Computed values

We ran r2SCAN+rVV10 on ZrO₂ (polar orthorhombic Pca2₁) doped with Zn on 3.12% of the cation sublattice and charge-balanced by vacancies on 1.56% of O sites (uniform switching with polar-spacer interchange, (001) film, ε_biax = +2%, one quasirandom Zr₃₁ZnO₆₃ cell) and found that its V/N_cation at the transition state is 35.02 Å3 and its calculated VBM–CBM gap (at the transition state) is 3.90 eV.
When polar orthorhombic (Pca21) ZrO2 ((101) film at -3% biaxial strain, uniform polarization reversal with oxygen crossing the cation planes, through Pbcm) is calculated with r2SCAN+rVV10, the V/N_cation at the transition state is 32.18 Å3 and the calculated VBM–CBM gap (at the transition state) is 4.51 eV.